Calculated properties

Calculations on the hydrogen-molybdenum pair (H_i–Mo_W) in 2H-tungsten(IV) sulfide (P63/mmc, #194) (2H polytype, at the measured lattice, charge -1, atom: Mo with 6 S at 2.37 to 2.73 Å, part of the defect) with HSE06 ΔSCF on r2SCAN geometries (remark: such values missed their lab check, which had only other elements) yield a Mo 3d core-level binding energy shift relative to substitutional Mo on the W site in charge state 0 of -1.35 eV.